optB88-vdW//rev-vdW-DF2 predicts that the elementary step NiHCl(ads) + H(ads) → NiCl(ads) + H₂(ads) on the Al-terminated (100) surface of NiAl (remark: this method puts whole depositions too far uphill) has an energy of reaction with all species adsorbed separately of 1.21 eV.
DFT-PBEsol predicts that the band of the C-O stretch of O bonded to C and three Mo (one mode per cell) at the reacting site after the step W(CO)6 → W(CO)5* + CO* on clean Mo(110) (in-plane cell area of 1.1 nm²) (remark: the product may have lower forms) has an average length of the stretching bonds of 1.355 Å.
PBEsol on HSE06 geometries gives the silicon-titanium pair (Si_C–Ti_Si) in 4H-SiC (4H polytype, charge -1, spin 1/2, on the quasi-cubic site of C and the quasi-cubic site of Si, about Cs symmetry, nucleus: Si with 3 Si at 2.17 Å and 1 Ti at 2.35 Å, part of the defect, 2.35 Å from the atom with the most spin) (remark: the isotropic part lacks core polarization) an isotropic hyperfine constant a(²⁹Si) of 16.4 MHz and an axial component b of the ²⁹Si hyperfine tensor (A∥ = a + 2b) of 0.20 MHz.
r2SCAN-D4//ωB97X-D3(BJ) predicts that the gas-phase dissociative electron attachment e⁻ + TaO(OH)(OtBu)2 → TaO(OH)(OtBu) + OtBu⁻ (remark: not checked against measurements) has a thermodynamic threshold (T = 0 K) of 3.33 eV.
RPBE predicts that a single Co adatom at a B step (with a triangular microfacet) of Ru(0001) (remark: the same calculation in r2SCAN+rVV10 missed its lab check on barriers) has an Ed on the upper terrace (hop mechanism) of 0.261 eV, a hopping activation energy along the base of the step of 0.452 eV, an energy barrier for an adatom at the upper step edge to hop down to the lower terrace of 0.533 eV, a step-edge (Ehrlich–Schwoebel) barrier for interlayer hopping, descent saddle minus terrace saddle of 0.420 eV, an energy barrier for an adatom at the upper step edge to descend by exchange with a step-edge atom of 0.757 eV and a step-edge (Ehrlich–Schwoebel) barrier for interlayer exchange, descent saddle minus terrace saddle of 0.645 eV.
optB88-vdW//rev-vdW-DF2 predicts that SiH₃ on O-precovered (12.3 O/nm²) Ru/Si-terminated CsCl-type RuSi(110) (in-plane cell area 0.97 nm²) (remark: the same calculation in rev-vdW-DF2 missed its lab check on clean surfaces; the surface itself rearranges; the layer rearranges into a lower form than its reference; the search may have missed a lower arrangement of the layer; may include a further rebuilding of the surface) has a reaction energy of formation from gaseous SiH₄ and gaseous H₂ of -0.15 eV and an adsorption energy relative to that on the clean surface (positive = destabilized) of 1.05 eV.
DFT-PBEsol gives TaAl₃ (space group I4/mmm) (D0₂₂, shear (001)/[010], all other stress components relaxed) a shear stress (true) at 21% applied shear strain of 16.5 GPa.
PBEsol on HSE06 geometries predicts that a tantalum dopant on a hafnium site in ordered Hf₀.₅Zr₀.₅O₂ (space group Pc) (polar orthorhombic phase, Hf and Zr in alternate (001) planes, charge -2, spin 1/2, about C1 symmetry, nucleus: O with 1 Ta at 2.06 Å, 1 Hf at 2.13 Å and 1 Zr at 2.15 Å, 2.06 Å from the atom with the most spin) (remark: this charge is never the stable one) has a ¹⁷O isotropic hyperfine coupling constant of 1.30 MHz, an anisotropic ¹⁷O hyperfine coupling constant b (A∥ = a + 2b) of -3.40 MHz, an e²qQ/h for ¹⁷O of 2.04 MHz and a N↑ − N↓ in the atom's Voronoi cell of 0.040 electrons.
PW6B95-D3(BJ)//ωB97X-D3(BJ) gives the gas-phase protolysis MoH(NH2)Cp2 + NH3 → Mo(NH2)2Cp2 + H2 (remark: the same calculation in ωB97M-V missed its lab check on transition metals' reaction enthalpies) a reaction enthalpy ΔHr (298 K) of 55.0 kJ/mol.
LAK ΔSCF on r2SCAN geometries predicts that an O atom (of a hydroxyl; neighbours Ga at 1.88 Å (which has 5 O), Ga at 1.88 Å (4 O); H at 0.971 Å; 0.97 Å from the defect) at interstitial H (charge +1; as a hydroxyl; nearest metals Ga at 2.4 Å, Ga at 2.5 Å, Ga at 2.7 Å, Ga at 2.7 Å and In at 3.5 Å) in amorphous In-Ga oxide (In:Ga = 1:5) (remark: a learned potential made the glass; includes a lasting rearrangement of the glass; without the cell's charged background, about 0.2 eV higher per unit of positive charge) has an EB(O 1s) − ⟨EB(O 1s, defect-free film)⟩ of 2.10 eV.
ωB97M-V/SMD//B3LYP-D4 predicts that the aqueous cleavage of the Si-O bond of SiH2(SiH3)-OH (a cluster model of silicon) by acid hydrolysis with H3O⁺ (3 additional explicit H₂O, etchant at 1 mol L⁻¹, associative reaction path) (remark: this method missed its lab check; probably too high, as the hydronium must stay beside the bond) has a Gibbs energy change ΔG for forming the prereaction complex from the separated reactants at 25 °C of 29.5 kJ/mol, a relative Gibbs energy of the intermediate adduct (25 °C, separated reactants taken as zero) of 48.7 kJ/mol and a free energy of the product complex with respect to the isolated reactants at 25 °C of 32.4 kJ/mol.
r2SCAN molecular dynamics gives one impact of a neutral 25 eV Ar atom on W(110) surface, bare before 14.2 F per nm² were added (incidence along the normal, b = 1.27 Å to F at height 1.6 Å above the top and b = 1.48 Å to F at height 1.6 Å above the top, aimed 0.1 Å from the highest W atom, slab at 0 K, depths referenced to the host's highest atom, positive below, negative above) (remark: one trajectory, not a mean) a projectile–nearest-atom separation at 55 fs of 2.50 Å, a projectile–nearest-atom separation at 74 fs of 2.78 Å, a projectile–nearest-atom separation at 92.6 fs of 3.03 Å and a projectile–nearest-atom separation at 113.1 fs of 3.31 Å.
r2SCAN with HSE06 band edges predicts that Ru on Zr's site in PbZrO3 (space group Pbam) (remark: such peaks were too low in GaN) has an emission maximum assuming radiative electron capture by a center of charge +1 of 1.38 eV.
r2SCAN+rVV10//rev-vdW-DF2 predicts that the reaction Rh(acac)(CO)2* → Rh(CH3C(O)CHC(CH2)O)(CO)2* + H* on Rh(211) precovered with 7.9 O per nm² (1.78 nm² cell, acac: acetylacetonate) (remark: the same calculation in rev-vdW-DF2 missed its lab check on clean surfaces' barriers; the layer rearranges into a higher form than its reference, and a lower one may exist; the slab's lower magnetic state isn't used) has an ETS relative to the gas-phase reactant of -1.12 eV.
LAK on r2SCAN geometries predicts that a Zn atom (neighbours O at 1.95, 1.97, 1.97, 2.12 and 2.37 Å; nearest metal Zn at 2.69 Å; 4.79 Å from the defect) at an O vacancy holding one H (charge 0; as H on metal; the missing O was bonded to 1 Ga and 2 Zn; nearest metals Zn at 1.2 Å, Ga at 1.7 Å, Zn at 2.5 Å, Zn at 3.3 Å and Ga at 3.4 Å) in amorphous GaZnO_x (Ga/Zn = 1/2) (remark: not checked against measurements; a learned potential made the glass; it may ionize in a larger cell; the isotropic part lacks core polarization; this form is never the stable one in HSE06) has an isotropic ⁶⁷Zn hyperfine coupling constant of 17.8 MHz, a ⁶⁷Zn hyperfine coupling Axx (smallest-magnitude principal value) of 16.7 MHz, a ⁶⁷Zn hyperfine principal value (intermediate in magnitude) of 17.0 MHz and a principal ⁶⁷Zn HFCC (largest in magnitude) of 19.8 MHz.
r2SCAN+rVV10 with HSE06 band edges predicts that tungsten at an interstitial site in antimonselite (Sb₂Se₃) (remark: a lower state may be missing; the guest may have taken a host atom's site; spin-orbit coupling matters here, and is left out; less sure for a partly filled d or f shell; a charge may not be stable) has a (2+/3+) level relative to the valence band maximum of 0.74 eV and a (2+/3+) level's depth below the conduction band minimum of 0.67 eV.
r2SCAN+rVV10 gives the etch step *Hf + *OH + HF(g) + HF(g) → *Hf-F + HF(g) + H2O(g) (HF turning OH into H2O, with a second HF as the proton's relay) on hydroxylated monoclinic HfO2(-111), with 2.3 terminal OH and 2.3 bridging OH per nm² (1.31 nm² cell) (remark: not checked against measurements; a better way to the gas may need less) a ΔE_des for both gaseous products of 2.53 eV.
RPBE predicts that interstitial C hopping along the Σ3 (112)[1-10] symmetric tilt grain boundary in RhAl with the CsCl structure (remark: not checked against measurements) has a defect segregation energy with respect to bulk RhAl (negative = bound) of -1.81 eV.
r2SCAN+rVV10 with HSE06 band edges + a hydrogenic model with r2SCAN's band mass gives a beryllium dopant on a bismuth site in BiSbTe₃ (space group P2/m) (ordered phase of the alloy) (remark: an unsure finite-size correction; spin-orbit coupling matters here, and is left out; this method missed its lab check) an acceptor ionization energy (-/0) of 0.00 eV and a (-/0) level's depth below the conduction band minimum of 0.60 eV.
ωB97M-V/SMD//B3LYP-D4 gives the third transition state in the aqueous cleavage of the Si-O bond of Si(OSiH3)(OH)2-OH (a cluster model of SiO2) by H2PO4⁻ (3 further explicit waters, etchant at 1 mol/L, associative path; at this point: Si-O breaks) a Wiberg bond index of the Si–O bond to the leaving group of 0.23, an IAO charge on the central Si atom of 1.90 e and a net atomic charge of the leaving O from IAO population analysis of -0.76 e.
rev-vdW-DF2 predicts that the reaction Hf(N(CH3)2)(NH2)(Cp)* + H* → Hf(NH2)(Cp)* + HN(CH3)2* on Hf/N-terminated HfN(100) (remark: this method missed its lab check; the saddle is only one stage's, and another may be higher; DFT didn't follow the whole path) has an activation energy relative to the separately adsorbed reactants of 2.07 eV.
DFT-PBEsol predicts that Ta at the grain boundary of a Σ7 (321)[-111] symmetric tilt bicrystal of fcc Ir (solute coverage 1.21 atoms/nm²) (remark: the same calculation in r2SCAN missed its lab check) has a solute segregation energy from its most stable site in bulk Ir to the most favourable segregation site (negative for exothermic segregation) of -0.19 eV.
rev-vdW-DF2//r2SCAN+rVV10 gives the reaction Mn* + 2 Cl* + PEt3(g) → Mn vacancy + MnCl2(PEt3)(g) at a top Mn atom (originally bonded to 5 Cl) on MnCl2(10-14) (1.58 nm² cell) (remark: not checked against measurements) an overall reaction energy per removed atom of 1.14 eV.
HISS gives interstitial-type O defect near the boundary of non-crystalline HfO₂ on non-crystalline InGaZn₄O₇ (0.5 Å into the amorphous InGaZn4O7 from interface 1, bonded to 1 Ga + 1 In + 2 Zn at charge 0, bonded to 1 Ga + 1 In + 2 Zn at charge -2) (remark: one site in one model; the glass itself may hold the carrier; includes a wider rearrangement of the stack; the defect moves or rebonds away from this site; the same calculation in HSE06 missed its lab check) a thermodynamic charge-state transition energy (0/-2) measured from the valence band top of amorphous InGaZn₄O₇ of 2.50 eV.